Calculated properties

NaLi4F5 (R-3m) by TASK → calculated difference between the minimum direct gap and the fundamental gap with the TASK functional 0.00 eV
Li2BaZn2O4 (C2/m) by TASK → calculated difference between the minimum direct gap and the fundamental gap with the TASK functional 0.00 eV
CsCaBi (P4/nmm) by TASK → calculated difference between the minimum direct gap and the fundamental gap with the TASK functional 0.14 eV
CdB₆O₁₀ (C2) by TASK → calculated difference between the minimum direct gap and the fundamental gap with the TASK functional 0.23 eV
Ba3MgPa2O9 (Cm) by TASK → calculated difference between the minimum direct gap and the fundamental gap with the TASK functional 0.08 eV
Pb₃(PF₆)F₅ (Amm2) by TASK → calculated difference between the minimum direct gap and the fundamental gap with the TASK functional 0.02 eV
LiCuNbBr₇ (C2) by TASK → calculated difference between the minimum direct gap and the fundamental gap with the TASK functional 0.00 eV
Ra₂SrTeO₆ (Fm-3m) by TASK → calculated difference between the minimum direct gap and the fundamental gap with the TASK functional 0.00 eV